First-principles data

Na2HfF6 in Immm, No. 71 by DFT (PBEsol) -> GH 28.66 GPa, VRH-averaged elastic modulus E 73.25 GPa, Poisson's ratio from the Hill-averaged bulk and shear moduli 0.278, longitudinal sound velocity vl (polycrystalline) 4.319 km s⁻¹, polycrystalline transverse sound velocity 2.395 km s⁻¹
CsCdIrCl6 in P312, No. 149, fixed CsMgIrCl6 cell by DFT (PBEsol) -> GH 6.89 GPa, VRH-averaged elastic modulus E 18.89 GPa, C11 37.82 GPa, C12 22.29 GPa, C13 17.28 GPa
NaMg2AlSe4 in I-42m, No. 121 by DFT (r2SCAN) -> GH 14.01 GPa, VRH-averaged elastic modulus E 37.90 GPa, C11 67.53 GPa, C12 35.28 GPa, C13 39.27 GPa
V5In in Cmmm by PET-MAD-S 1.6 (machine-learned potential) -> GH 59.39 GPa, VRH-averaged elastic modulus E 158.1 GPa, Poisson's ratio from the Hill-averaged bulk and shear moduli 0.331, longitudinal sound velocity vl (polycrystalline) 5.784 km s⁻¹, polycrystalline transverse sound velocity 2.908 km s⁻¹, θD^el 397.6 K
MgGdPd4In2 in R-3m, No. 166 by MACE-MPA-0 (machine-learned potential) -> GH 23.75 GPa, VRH-averaged elastic modulus E 65.86 GPa, C11 149.2 GPa, C12 75.43 GPa, C13 71.12 GPa, C33 137.4 GPa
BeZnHgSe3 in Cm, No. 8 by MACE-MPA-0 (machine-learned potential) -> GH 26.16 GPa, VRH-averaged elastic modulus E 68.30 GPa, Poisson's ratio from the Hill-averaged bulk and shear moduli 0.305, longitudinal sound velocity vl (polycrystalline) 3.921 km s⁻¹, polycrystalline transverse sound velocity 2.075 km s⁻¹, θD^el 241.7 K
IrTi7 in I4/mmm, No. 139 by SevenNet-l3i5 (machine-learned potential) (remark: doubtful: it relaxed to a cell whose proportions differ from the given one's by over 8%) -> GH 9.49 GPa, VRH-averaged elastic modulus E 27.47 GPa, E − E(Fm-3m) -42.12 meV atom⁻¹, Poisson's ratio from the Hill-averaged bulk and shear moduli 0.448, longitudinal sound velocity vl (polycrystalline) 3.908 km s⁻¹, polycrystalline transverse sound velocity 1.201 km s⁻¹
Ta3RhFe2Al3 in P-62m by DFT (PBEsol) -> GH 77.66 GPa, VRH-averaged elastic modulus E 207.0 GPa, C11 311.2 GPa, C12 151.4 GPa, C13 178.3 GPa, C33 232.8 GPa